DFT results

| Formula | Space group | Functional | CIELAB lightness L* | a* | Colour coordinate b* | Chroma (C*_ab) |
|---|---|---|---|---|---|---|
| tetragonal NiPdGe | P4/nmm, No. 129 | r2SCAN | 77 | -1 | 3 | 3 |
| TiAlSb | I4/mmm | r2SCAN | 73 | 2 | 0.00 | 2 |